Simulation summary

## tetragonal CuAgHgSiTe₄ (I4̄, #82)
DFT (LDA) results
excess enthalpy over a mechanical mixture of I4̄2m Cu₂HgSiTe₄ and I4̄2m Ag₂HgSiTe₄: -0.984 meV per atom